Simulation summary

SiP, sheet, two layers, parallel, P over P / PET-OMat-S+D3(BJ) (machine-learned potential) / interlayer binding energy of the bilayer: 0.218 J/m2
SeTe₂, ultrathin sheet, two layers, parallel, Te over Te / r2SCAN+D3(BJ) (remark: doubtful: a label or description may not fit the structure that was computed) / interlayer binding energy of the bilayer: 0.345 J/m2